Relaxed structures from a DFT study of the ligand transfer F* + Al(CH3)3 → CH3* + AlF(CH3)2, which hands CH3 to the added Zn atom (originally bonded to 5 F) on ZnF2(110) with one added ZnF2 unit

They can include metastable forms and reference structures, such as a clean host or a free molecule. Learned potentials proposed many of the starting structures, and made any amorphous part.

A slab (AlC3F98H9Zn49), relaxed in r2SCAN+rVV10 with the first 40 atoms held:
160
Lattice="13.2354 0 0 6.6177 12.4841 0 0 0 27.5" pbc="T T F"
F 0.038 0 6
F 6.654 0 6
F 6.655 3.121 6
F 13.273 3.121 6
F 6.655 6.242 6
F 13.272 6.242 6
F 6.656 9.364 6
F 13.272 9.363 6
F 4.474 1.561 6.997
F 11.092 1.561 6.997
F 4.474 4.682 6.997
F 11.091 4.682 6.997
F 4.474 7.803 6.997
F 11.091 7.803 6.997
F 11.091 10.924 6.997
F 17.709 10.924 6.997
Zn 6.56 1.561 7.133
Zn 13.178 1.561 7.133
Zn 6.56 4.682 7.133
Zn 13.178 4.682 7.133
Zn 6.56 7.803 7.133
Zn 13.178 7.803 7.133
Zn 6.56 10.924 7.133
Zn 13.178 10.924 7.133
F 2.024 1.561 7.246
F 8.642 1.561 7.245
F 8.642 4.682 7.246
F 15.259 4.682 7.246
F 8.642 7.803 7.246
F 15.259 7.803 7.245
F 8.642 10.924 7.246
F 15.259 10.924 7.246
Zn 3.267 0 7.311
Zn 9.885 0 7.311
Zn 3.267 3.121 7.311
Zn 9.884 3.121 7.311
Zn 9.884 6.242 7.311
Zn 16.502 6.242 7.311
Zn 9.884 9.363 7.311
Zn 16.502 9.363 7.311
F 13.079 6.253 8.545
F 13.08 9.355 8.549
F 13.08 0.001 8.559
F 6.462 3.12 8.558
F 13.078 3.126 8.558
F 6.463 6.244 8.561
F 6.464 9.361 8.561
F 13.082 12.479 8.559
F 10.016 0.002 9.264
F 3.407 3.118 9.261
F 10.023 3.131 9.262
F 3.382 6.246 9.265
F 10.031 6.274 9.279
F 10.03 9.342 9.286
F 16.615 9.361 9.266
F 10.025 12.463 9.264
F 1.318 1.563 10.429
F 7.939 1.561 10.43
F 7.934 4.683 10.444
F 14.561 4.673 10.413
F 14.558 10.925 10.435
Zn 3.307 1.559 10.541
Zn 13.231 6.222 10.511
F 7.939 7.804 10.487
F 14.547 7.806 10.491
Zn 13.228 9.38 10.522
F 7.935 10.921 10.452
Zn 6.618 0.011 10.562
Zn 9.926 1.56 10.551
Zn 6.618 3.123 10.562
Zn 13.235 3.111 10.565
Zn 3.31 4.678 10.554
Zn 9.924 4.693 10.56
Zn 6.617 6.243 10.562
Zn 16.545 7.803 10.556
Zn 6.616 9.364 10.563
Zn 9.926 10.907 10.593
Zn 16.545 10.927 10.556
Zn 6.619 12.482 10.562
F 5.295 1.563 10.673
F 11.911 1.559 10.673
F 5.288 4.677 10.659
F 11.922 4.674 10.663
F 5.287 7.802 10.656
Zn 9.93 7.813 10.657
F 11.946 7.803 10.733
F 11.926 10.929 10.679
F 18.522 10.929 10.655
F 3.204 0.029 11.833
F 9.826 3.104 11.834
F 3.205 3.128 11.857
F 9.855 6.205 11.875
F 16.461 6.241 11.857
F 9.861 9.394 11.914
F 16.463 9.363 11.859
F 16.442 12.476 11.862
F 13.471 6.142 12.518
F 0.119 0.014 12.56
F 6.804 0.026 12.566
F 6.748 3.109 12.563
F 13.405 3.11 12.571
F 6.676 6.218 12.558
F 6.67 9.386 12.559
F 13.453 9.437 12.555
F 11.309 7.781 13.681
Zn 13.345 7.778 13.655
Zn 3.364 0.023 13.785
Zn 3.321 3.133 13.808
Zn 9.972 3.1 13.786
F 11.249 4.629 13.807
Zn 3.379 6.238 13.802
Zn 16.614 9.363 13.804
F 11.27 10.996 13.756
Zn 16.56 12.472 13.815
F 4.594 1.579 13.896
F 11.207 1.551 13.892
F 4.577 4.664 13.92
Zn 9.964 6.23 13.872
F 8.721 7.793 13.871
Zn 9.957 9.384 13.945
F 17.806 10.938 13.931
Zn 6.669 1.554 14.001
Zn 13.286 1.57 13.996
Zn 6.684 4.669 13.988
Zn 13.267 4.688 14.005
F 4.585 7.8 13.961
Zn 6.702 7.802 13.982
Zn 6.687 10.937 13.995
Zn 13.266 10.933 13.979
F 8.745 11.009 14.048
F 8.754 1.533 14.14
F 2.136 1.587 14.129
F 8.748 4.613 14.062
F 15.355 7.802 14.057
F 15.349 4.73 14.161
F 15.338 10.874 14.151
F 13.185 0.017 15.132
F 6.587 3.11 15.138
F 6.621 6.234 15.123
F 13.094 6.398 15.087
F 13.139 9.199 15.144
F 6.622 9.368 15.119
F 13.223 12.454 15.147
F 13.229 3.148 15.151
F 10.264 6.402 15.844
F 10.443 9.231 15.803
Zn 11.873 8.041 16.207
H 11.854 4.008 17.08
H 10.231 3.58 17.621
Al 10.46 6.104 17.583
C 11.064 4.273 17.79
H 13.102 6.452 17.886
C 12.388 7.269 17.977
H 8.977 8.076 18.248
H 12.966 8.172 18.215
H 8.07 6.575 18.295
C 9.04 7.022 18.531
H 11.446 4.052 18.791
H 11.819 7.151 18.909
H 9.155 6.979 19.618

A slab (AlC3F98H9Zn49), relaxed in r2SCAN+rVV10 with the first 40 atoms held:
160
Lattice="13.2354 0 0 6.6177 12.4841 0 0 0 27.5" pbc="T T F"
F 0.038 0 6
F 6.654 0 6
F 6.655 3.121 6
F 13.273 3.121 6
F 6.655 6.242 6
F 13.272 6.242 6
F 6.656 9.364 6
F 13.272 9.363 6
F 4.474 1.561 6.997
F 11.092 1.561 6.997
F 4.474 4.682 6.997
F 11.091 4.682 6.997
F 4.474 7.803 6.997
F 11.091 7.803 6.997
F 11.091 10.924 6.997
F 17.709 10.924 6.997
Zn 6.56 1.561 7.133
Zn 13.178 1.561 7.133
Zn 6.56 4.682 7.133
Zn 13.178 4.682 7.133
Zn 6.56 7.803 7.133
Zn 13.178 7.803 7.133
Zn 6.56 10.924 7.133
Zn 13.178 10.924 7.133
F 2.024 1.561 7.246
F 8.642 1.561 7.245
F 8.642 4.682 7.246
F 15.259 4.682 7.246
F 8.642 7.803 7.246
F 15.259 7.803 7.245
F 8.642 10.924 7.246
F 15.259 10.924 7.246
Zn 3.267 0 7.311
Zn 9.885 0 7.311
Zn 3.267 3.121 7.311
Zn 9.884 3.121 7.311
Zn 9.884 6.242 7.311
Zn 16.502 6.242 7.311
Zn 9.884 9.363 7.311
Zn 16.502 9.363 7.311
F 13.08 6.257 8.541
F 13.08 9.356 8.546
F 13.075 12.473 8.544
F 6.46 3.122 8.552
F 13.078 3.123 8.554
F 6.465 6.247 8.561
F 6.463 9.362 8.563
F 19.697 12.483 8.558
F 3.402 3.113 9.259
F 10.023 3.144 9.259
F 3.369 6.261 9.267
F 10.026 6.28 9.29
F 10.031 9.335 9.294
F 16.597 9.361 9.275
F 10.023 12.454 9.268
F 16.625 12.472 9.264
F 1.318 1.552 10.427
F 7.935 1.57 10.398
F 7.931 4.691 10.45
F 14.56 4.665 10.398
Zn 6.613 0.024 10.52
Zn 3.304 1.552 10.543
Zn 9.925 1.562 10.527
Zn 3.309 4.677 10.539
Zn 13.228 6.213 10.498
F 7.938 7.81 10.5
F 14.54 7.812 10.52
Zn 13.217 9.38 10.511
F 7.934 10.917 10.46
F 14.55 10.923 10.457
F 5.289 1.572 10.649
Zn 6.618 3.131 10.555
Zn 13.234 3.105 10.558
F 5.287 4.68 10.645
Zn 9.922 4.706 10.582
Zn 6.614 6.249 10.563
Zn 16.54 7.814 10.581
Zn 6.611 9.364 10.568
Zn 9.922 10.896 10.6
Zn 16.541 10.917 10.579
Zn 6.617 12.477 10.563
F 11.912 1.554 10.667
F 11.92 4.666 10.655
F 5.284 7.807 10.652
Zn 9.926 7.811 10.692
F 11.947 7.799 10.736
F 11.927 10.935 10.682
F 18.521 10.929 10.656
F 3.21 0.021 11.842
F 9.811 3.091 11.817
F 16.468 6.228 11.846
F 9.827 0.004 11.85
F 3.203 3.126 11.85
F 9.851 6.209 11.913
F 9.871 9.401 11.94
F 16.486 9.369 11.901
F 6.79 0.091 12.512
F 13.465 6.103 12.496
F 0.124 0 12.568
F 6.73 3.122 12.558
F 13.425 3.085 12.562
F 6.659 6.236 12.56
F 6.66 9.388 12.569
F 13.405 9.448 12.56
F 11.336 7.79 13.648
Zn 13.317 7.755 13.593
F 11.26 4.602 13.729
Zn 3.349 0.013 13.795
Zn 9.955 0 13.799
Zn 3.319 3.128 13.801
Zn 9.974 3.103 13.769
Zn 3.368 6.23 13.788
F 11.275 10.992 13.796
Zn 13.271 11.031 13.831
F 4.589 1.57 13.894
F 11.215 1.551 13.886
F 4.57 4.658 13.911
Zn 9.95 6.213 13.941
F 8.725 7.805 13.901
F 15.302 7.787 13.933
Zn 16.596 9.359 13.883
Zn 6.668 1.606 13.994
Zn 13.288 1.564 14.002
F 8.728 4.594 14.026
Zn 6.677 4.69 13.992
Zn 13.257 4.659 13.977
F 4.553 7.786 14.001
Zn 6.695 7.81 13.992
Zn 9.99 9.362 14.003
Zn 6.686 10.933 14.002
F 17.793 10.943 13.979
F 8.754 1.543 14.124
F 2.134 1.583 14.135
F 15.314 10.911 14.067
F 8.762 10.981 14.097
F 15.34 4.724 14.159
F 13.2 0.013 15.14
F 6.563 3.136 15.148
F 6.601 6.247 15.125
F 13.109 6.401 15.056
F 6.597 9.37 15.13
F 13.246 12.48 15.094
F 13.217 3.145 15.152
F 13.265 9.313 15.175
F 10.388 6.256 15.823
F 10.566 9.089 15.831
H 16.176 9.744 16.206
Zn 11.675 7.569 16.256
H 15.911 7.984 16.347
C 15.69 8.954 16.804
Al 13.763 9.328 16.909
H 13.374 11.798 17.451
H 13.757 6.801 17.677
H 11.892 10.879 17.656
C 12.952 7.519 17.829
H 16.219 8.975 17.76
C 12.975 10.849 17.814
H 12.134 6.96 18.309
H 13.218 8.19 18.657
H 13.143 10.815 18.895

A slab (AlC3F98H9Zn49), relaxed in r2SCAN+rVV10 with the first 40 atoms held:
160
Lattice="13.2354 0 0 6.6177 12.4841 0 0 0 27.5" pbc="T T F"
F 0.038 0 6
F 6.654 0 6
F 6.655 3.121 6
F 13.273 3.121 6
F 6.655 6.242 6
F 13.272 6.242 6
F 6.656 9.364 6
F 13.272 9.363 6
F 4.474 1.561 6.997
F 11.092 1.561 6.997
F 4.474 4.682 6.997
F 11.091 4.682 6.997
F 4.474 7.803 6.997
F 11.091 7.803 6.997
F 11.091 10.924 6.997
F 17.709 10.924 6.997
Zn 6.56 1.561 7.133
Zn 13.178 1.561 7.133
Zn 6.56 4.682 7.133
Zn 13.178 4.682 7.133
Zn 6.56 7.803 7.133
Zn 13.178 7.803 7.133
Zn 6.56 10.924 7.133
Zn 13.178 10.924 7.133
F 2.024 1.561 7.246
F 8.642 1.561 7.245
F 8.642 4.682 7.246
F 15.259 4.682 7.246
F 8.642 7.803 7.246
F 15.259 7.803 7.245
F 8.642 10.924 7.246
F 15.259 10.924 7.246
Zn 3.267 0 7.311
Zn 9.885 0 7.311
Zn 3.267 3.121 7.311
Zn 9.884 3.121 7.311
Zn 9.884 6.242 7.311
Zn 16.502 6.242 7.311
Zn 9.884 9.363 7.311
Zn 16.502 9.363 7.311
F 13.079 9.354 8.543
F 13.081 0.003 8.559
F 6.465 3.12 8.557
F 13.088 3.127 8.563
F 6.464 6.244 8.56
F 13.081 6.25 8.553
F 6.466 9.363 8.56
F 13.076 12.481 8.554
F 10.02 0.003 9.261
F 3.384 3.112 9.269
F 10.019 3.143 9.265
F 3.376 6.242 9.266
F 10.026 6.255 9.281
F 10.024 9.341 9.275
F 16.611 9.358 9.265
F 10.013 12.483 9.268
F 7.934 1.559 10.432
F 14.558 10.934 10.416
F 1.318 1.558 10.452
Zn 9.922 1.561 10.54
F 7.933 4.685 10.461
F 14.554 4.684 10.454
Zn 13.224 6.227 10.534
F 7.932 7.797 10.487
F 14.546 7.795 10.489
Zn 13.227 9.38 10.507
F 7.929 10.928 10.459
Zn 6.611 0.011 10.555
Zn 13.228 0 10.564
Zn 3.305 1.559 10.577
Zn 6.617 3.125 10.559
Zn 13.236 3.111 10.57
Zn 3.305 4.676 10.555
F 5.282 4.672 10.644
Zn 9.925 4.694 10.596
Zn 6.608 6.24 10.563
F 5.282 7.804 10.647
Zn 9.925 7.786 10.633
Zn 16.541 7.8 10.555
Zn 6.614 9.363 10.559
Zn 9.921 10.931 10.567
Zn 16.541 10.926 10.553
F 5.292 1.565 10.667
F 11.909 1.563 10.668
F 11.927 4.676 10.681
F 11.94 7.8 10.723
F 11.92 10.932 10.658
F 18.519 10.928 10.65
F 9.825 3.088 11.835
F 9.851 9.393 11.842
F 3.226 0.022 11.871
F 3.208 3.137 11.872
F 9.876 6.21 11.905
F 16.464 6.242 11.862
F 16.462 9.363 11.857
F 16.447 12.477 11.856
F 13.467 9.447 12.507
F 0.092 0.019 12.568
F 6.778 0.018 12.559
F 6.726 3.111 12.56
F 13.411 3.101 12.578
F 6.635 6.211 12.558
F 13.436 6.185 12.581
F 6.649 9.387 12.555
F 11.287 7.83 13.708
Zn 13.325 7.842 13.698
Zn 3.315 3.136 13.825
Zn 9.979 3.101 13.788
F 11.262 4.613 13.762
Zn 3.367 6.245 13.807
F 8.693 7.781 13.794
Zn 9.926 9.366 13.813
Zn 16.603 9.369 13.802
F 11.239 10.947 13.79
Zn 16.558 12.476 13.807
Zn 3.368 0.015 13.855
F 11.21 1.544 13.924
F 4.591 1.578 13.906
Zn 9.949 6.22 13.944
F 17.809 10.941 13.945
Zn 6.666 1.565 13.988
Zn 13.287 1.576 14.013
F 8.735 4.598 14.038
F 4.558 4.669 13.952
Zn 6.676 4.673 13.995
Zn 13.255 4.69 13.999
F 4.574 7.81 13.973
Zn 6.685 7.805 13.977
Zn 6.672 10.942 13.981
Zn 13.266 10.931 13.961
F 8.728 10.987 14.006
F 8.748 1.539 14.115
F 2.133 1.592 14.148
F 15.344 7.806 14.074
F 15.347 10.884 14.138
F 15.325 4.741 14.161
F 13.231 0.013 15.147
F 6.574 3.111 15.137
F 6.61 6.243 15.12
F 13.09 9.269 15.072
F 6.642 9.375 15.121
F 13.25 12.463 15.132
F 13.214 3.162 15.16
F 13.093 6.432 15.186
F 10.42 6.334 15.82
F 10.022 9.082 15.788
H 11.376 11.933 16.235
Zn 11.78 7.575 16.254
H 9.586 12.003 16.382
C 10.526 11.732 16.894
Al 10.301 9.842 17.338
H 10.609 12.416 17.741
H 13.343 8.468 17.751
C 12.269 8.674 17.835
H 12.324 9.779 17.859
H 8.151 9.497 18.613
H 9.123 8.035 18.702
C 9.173 9.127 18.735
H 11.941 8.312 18.808
H 9.5 9.413 19.738

A slab (CF97H3Zn49), relaxed in r2SCAN+rVV10 with the first 40 atoms held:
150
Lattice="13.2354 0 0 6.6177 12.4841 0 0 0 27.5" pbc="T T F"
F 0.038 0 6
F 6.654 0 6
F 6.655 3.121 6
F 13.273 3.121 6
F 6.655 6.242 6
F 13.272 6.242 6
F 6.656 9.364 6
F 13.272 9.363 6
F 4.474 1.561 6.997
F 11.092 1.561 6.997
F 4.474 4.682 6.997
F 11.091 4.682 6.997
F 4.474 7.803 6.997
F 11.091 7.803 6.997
F 11.091 10.924 6.997
F 17.709 10.924 6.997
Zn 6.56 1.561 7.133
Zn 13.178 1.561 7.133
Zn 6.56 4.682 7.133
Zn 13.178 4.682 7.133
Zn 6.56 7.803 7.133
Zn 13.178 7.803 7.133
Zn 6.56 10.924 7.133
Zn 13.178 10.924 7.133
F 2.024 1.561 7.246
F 8.642 1.561 7.245
F 8.642 4.682 7.246
F 15.259 4.682 7.246
F 8.642 7.803 7.246
F 15.259 7.803 7.245
F 8.642 10.924 7.246
F 15.259 10.924 7.246
Zn 3.267 0 7.311
Zn 9.885 0 7.311
Zn 3.267 3.121 7.311
Zn 9.884 3.121 7.311
Zn 9.884 6.242 7.311
Zn 16.502 6.242 7.311
Zn 9.884 9.363 7.311
Zn 16.502 9.363 7.311
F 13.08 -0.001 8.56
F 6.457 3.119 8.557
F 13.075 3.124 8.559
F 6.461 6.244 8.559
F 13.08 6.249 8.552
F 6.461 9.363 8.562
F 13.08 9.362 8.556
F 13.081 12.48 8.556
F 10.019 0.002 9.265
F 3.414 3.123 9.261
F 10.031 3.117 9.26
F 3.398 6.243 9.265
F 10.034 6.273 9.266
F 10.031 9.363 9.285
F 16.631 9.362 9.265
F 10.029 12.457 9.267
F 1.319 1.566 10.426
F 7.945 1.567 10.426
F 7.937 4.678 10.42
F 14.563 4.675 10.42
F 14.558 10.922 10.445
Zn 6.621 0.01 10.547
Zn 3.309 1.557 10.533
Zn 9.927 4.685 10.526
Zn 13.239 6.23 10.535
F 7.943 7.809 10.457
F 14.556 7.805 10.456
Zn 13.235 9.367 10.542
F 7.942 10.918 10.457
Zn 9.93 1.56 10.564
Zn 6.617 3.124 10.56
Zn 13.236 3.118 10.565
Zn 3.313 4.681 10.56
Zn 6.625 6.245 10.559
Zn 9.932 7.826 10.618
Zn 16.548 7.802 10.556
Zn 6.619 9.364 10.565
Zn 9.93 10.903 10.619
Zn 16.548 10.926 10.555
Zn 6.625 12.482 10.56
F 5.299 1.563 10.674
F 11.914 1.56 10.68
F 5.296 4.683 10.676
F 11.918 4.68 10.669
F 5.295 7.8 10.671
F 11.934 7.802 10.709
F 11.929 10.924 10.698
F 18.53 10.927 10.67
F 3.2 0.031 11.834
F 3.21 3.121 11.847
F 9.832 3.126 11.844
F 9.817 6.21 11.826
F 16.449 6.244 11.858
F 9.851 9.365 11.937
F 16.458 9.364 11.853
F 16.446 12.479 11.859
F 6.817 0.043 12.544
F 13.449 6.18 12.535
F 0.14 0.01 12.558
F 6.775 3.124 12.563
F 13.395 3.125 12.57
F 6.752 6.231 12.557
F 6.726 9.366 12.563
F 13.44 9.375 12.569
F 11.275 7.725 13.719
F 11.271 10.996 13.731
Zn 3.36 0.015 13.786
Zn 3.341 3.129 13.799
Zn 9.969 3.114 13.795
Zn 3.361 6.245 13.808
Zn 9.972 6.227 13.775
Zn 13.309 7.765 13.827
Zn 16.61 9.364 13.8
Zn 16.584 12.478 13.811
F 4.603 1.576 13.886
F 11.211 1.563 13.874
F 4.591 4.676 13.879
F 11.224 4.672 13.888
F 4.592 7.799 13.914
F 17.823 10.932 13.91
Zn 13.287 10.957 13.908
Zn 6.676 1.568 13.999
Zn 13.295 1.565 13.986
Zn 6.679 4.682 13.986
Zn 13.293 4.684 14.02
F 8.761 7.747 14.046
Zn 6.703 7.802 13.991
Zn 10.009 9.366 13.973
Zn 6.702 10.93 13.993
F 8.762 1.547 14.134
F 2.143 1.58 14.12
F 8.766 4.662 14.114
F 15.375 4.703 14.15
F 15.363 7.817 14.102
F 15.357 10.9 14.124
F 8.764 10.979 14.066
F 13.191 0.009 15.124
F 6.598 3.123 15.133
F 13.212 3.124 15.141
F 6.58 6.238 15.123
F 13.181 6.306 15.114
F 13.138 9.332 15.125
F 6.607 9.366 15.12
F 13.217 12.462 15.118
F 10.462 9.301 15.857
Zn 12.015 8.765 16.748
H 12.931 6.956 18.173
C 12.865 8.037 18.291
H 13.875 8.439 18.377
H 12.312 8.264 19.201
